crystal; space group; case; functional; remark; result
amorphous Ga-Zn oxide (Ga:Zn = 2:1); -; "O atom (bonded to 2 Ga and 1 Zn; 3.24 Å from the defect) at an O vacancy with one H 3.6 Å away (charge -1; as H on metal; the missing O was bonded to 2 Ga and 1 Zn; the metals nearest to the vacant site are Ga at 1.5 Å, Ga at 1.6 Å, Zn at 2.1 Å, Ga at 3.2 Å and Ga at 3.2 Å)"; HSE06 on r2SCAN geometries; "such values missed their lab check; a learned potential made the glass; metals trap two of the electrons; includes a lasting rearrangement of the glass"; electric quadrupole coupling constant C_Q of the O-17 nucleus 5.57 MHz
Si2N2O; Cmc21; Al on Si's site next to B on Si's site, in its lowest form at each charge; HSE06; "the supercell may bias an open shell's anisotropy; not checked against measurements"; "lowest principal elastic dipole moment at charge -1 and EF = Ev (positive sign: defect expands the lattice) -2.8 eV; P2 (principal elastic dipole components ordered P1 ≤ P2 ≤ P3, positive = expansive), q = -1, EF = E_VBM 0.8 eV; most positive principal value of the elastic dipole tensor for charge state -1, Fermi level pinned at the VBM (positive for an expansive defect) 1.7 eV"
gaseous AuF2; -; name: gold difluoride; G0W0@ωB97X-D3(BJ)//ωB97X-D3(BJ); not checked against measurements; "electron binding energy of occupied level 13, numbered downward from the highest with degenerate levels taken together 16.8 eV; electron binding energy of occupied level 14, numbered downward from the highest with degenerate levels taken together 17.8 eV; electron binding energy of occupied level 15, numbered downward from the highest with degenerate levels taken together 35.5 eV; electron binding energy of occupied level 16, numbered downward from the highest with degenerate levels taken together 36.1 eV"
α-cristobalite SiO2(101) with 4.9 Cl per nm²; -; "O atom (in O3; bonded to O, and to Si of the surface) of reacted O3 (turned into ClO3 (with Cl from the slab, on Si)), coverage 0.61 per nm²"; r2SCAN on r2SCAN+rVV10 geometries; other products may be lower; Bader effective charge of oxygen in the ground state -0.85 e
c-In₂O₃; -; Zn–F complex (ZnIn–FO), charge +1, spin 1/2, on the In site with 6 O at a mean 2.19 Å, about C1 symmetry, nucleus: In with 6 O at 2.17 to 2.22 Å, 2.22 Å from the atom with the most spin; r2SCAN on HSE06 geometries; the isotropic part lacks core polarization; "isotropic hyperfine coupling constant a_iso for ¹¹⁵In -78.7 MHz; anisotropic ¹¹⁵In hyperfine interaction constant b (A∥ = a + 2b) -0.32 MHz"
single Zr atom adsorbed at an A-type, square-microfaceted step of Rh(111); -; -; PBEsol; the same calculation in r2SCAN+rVV10 missed its lab check on metal adatoms; atomic adsorption energy at the ascending step edge, relative to the free atom (negative if bound) -9.303 eV
orthorhombic TiSi₂; No. 63; Mg atom occupying a Ti lattice site (MgTi), chemical potentials bounded by the elemental phases or spontaneous vacancy formation, competing compounds not considered; r2SCAN; not checked against measurements; "dissolution energy of Mg from bulk Mg (Ti-rich) 2.76 eV; dissolution energy of Mg from bulk Mg (Si-rich) 1.35 eV"
diamond cubic Si; -; H–Se complex (Hᵢ–Se_Si), charge 0, spin 1/2, about C3v symmetry, nucleus: H with 1 Si at 1.53 Å, part of the defect, 5.96 Å from the atom with the most spin; HSE06; the cell is far too small for this state; "isotropic ¹H HFCC a_iso 8.95 MHz; T(¹H) (A∥ = A_iso + 2T) 0.08 MHz; net spin within the atom's Voronoi cell 0.004 electrons; spin-up minus spin-down s occupation in the atom's PAW sphere 0.002 electrons"